crystal & symmetry & system & theory & result \\
\hline
orthorhombic NaP (sodium monophosphide) & P212121 & P-site N, 4a site (0.11, 0.56, 0.53), most favorable growth conditions for the defect & r2SCAN with HSE06 band edges & E_f(q = +2, EF = E_VBM) 1.82 eV; E_f(q = +1, EF = E_VBM) 1.68 eV; E_f(q = 0, EF = E_VBM) 1.83 eV; E_f(q = -1, EF = E_VBM) 3.18 eV; E_f(q = -2, EF = E_VBM) 4.78 eV \\
orthorhombic CaBa2F6 & Immm & F self-interstitial, growth conditions giving the lowest defect formation energy & r2SCAN with HSE06 band edges & E_f(q = +1, EF = E_VBM) 0.46 eV; E_f(q = -1, EF = E_VBM) 2.89 eV \\
orthorhombic Sn2ZnO5 & Cmcm & Zn-site Er, growth conditions giving the lowest defect formation energy & r2SCAN with HSE06 band edges & E_f(q = +1, EF = E_VBM) -2.21 eV; E_f(q = 0, EF = E_VBM) 0.51 eV \\
rhombohedral AlCdSbTe & R3m & Al-site Mg, growth conditions giving the lowest defect formation energy & r2SCAN+rVV10 with HSE06 band edges & E_f(q = 0, EF = E_VBM) 1.30 eV; E_f(q = -1, EF = E_VBM) 1.35 eV \\